DFT results

Calculations on monoclinic W2MoBaSe3 (space group P2_1/m) with vdW-DF-cx (remark: doubtful: it includes the strain energy of another functional's geometry) yield an E_form of -0.73 eV/atom. With hybrid DFT (HSE06), we obtain for hexagonal Zn3CuAu2Sc3 (space group P-62m) (remark: doubtful: it includes the strain energy of another functional's geometry) an E_form of -0.56 eV/atom. With DFT (r2SCAN), we obtain for La4Y2SbP3 (space group Amm2) an E_form of -1.36 eV/atom. Calculations on monoclinic Zr2SnSTe4Se (space group Cm) with DFT (PBEsol) yield an E_form of -0.76 eV/atom. With rVV10, we obtain for hexagonal ZnCoZr (space group P-62m) (remark: doubtful: it includes the strain energy of another functional's geometry) an E_form of -0.31 eV/atom. With DFT (r2SCAN), we obtain for tetragonal Ni4Pt3Co (space group P4/mmm) an E_form of -0.08 eV/atom. Calculations on orthorhombic V2CdO6 (space group Amm2) with SCAN (remark: doubtful: it includes the strain energy of another functional's geometry) yield an E_form of -2.23 eV/atom. Calculations on benitoite-type BaSi4O9 with vdW-DF-cx yield an E_form of -2.91 eV/atom. Calculations on orthorhombic ZnSiSbAs (space group I2_12_12_1) with DFT (r2SCAN) yield an E_form of -0.12 eV/atom. With BEEF-vdW, we obtain for Hf2TaTe6 (space group C2/m) (remark: doubtful: it includes the strain energy of another functional's geometry) an E_form of -0.59 eV/atom. Calculations on tetragonal AlFe2 (space group I4/mmm) with N12 (remark: doubtful: it includes the strain energy of another functional's geometry) yield an E_form of -0.24 eV/atom. Calculations on tetragonal ordered Rb0.8K0.2F (space group I4/m) with SevenNet-0 (machine-learned potential) yield an E_form of -2.66 eV/atom. Calculations on orthorhombic CoIr3Ni3Ru5 (space group Imm2) with vdW-DF2 (remark: doubtful: it includes the strain energy of another functional's geometry) yield an E_form of 0.16 eV/atom. Calculations on Cd2HgS2Se (space group Cmc21) with DFT (r2SCAN) yield an E_form of -0.62 eV/atom. Calculations on rock-salt NdP with PET-OMat-S (machine-learned potential) yield an E_form of -1.56 eV/atom. Calculations on Ca4Zn2Cd2AsP3 (space group Pm) with MACE-MPA-0 (machine-learned potential) yield an E_form of -0.70 eV/atom. With r²SCAN+rVV10, we obtain for monoclinic Ni4Pt3Co2 (space group C2/m) (remark: doubtful: it includes the strain energy of another functional's geometry) an E_form of -0.11 eV/atom. Calculations on tetragonal Hf4P5 (space group I4/m) with DFT (PBEsol) yield an E_form of -1.12 eV/atom. Calculations on triclinic CoSb2F12 (space group P-1) with r²SCAN+rVV10 yield an E_form of -2.46 eV/atom. Calculations on monoclinic ordered Sn0.5Ge0.5Se2 (space group C2/c) with r²SCAN+D3(BJ) yield an E_form of -0.29 eV/atom. With r²SCAN+rVV10, we obtain for cubic Ru2TaMg (space group Fm-3m) (remark: doubtful: it includes the strain energy of another functional's geometry) an E_form of -0.38 eV/atom. With rVV10, we obtain for an atomically thin sheet of monoclinic ordered NbMoS1.5Se2.5 (space group Cm) (1-layer) an E_form of -0.74 eV/atom. With mBEEF, we obtain for MoPt5 (space group Cmmm) (remark: doubtful: it includes the strain energy of another functional's geometry) an E_form of -0.22 eV/atom. With DFT (r2SCAN), we obtain for BeAg2SiSe4 (space group I-4) an E_form of -0.48 eV/atom.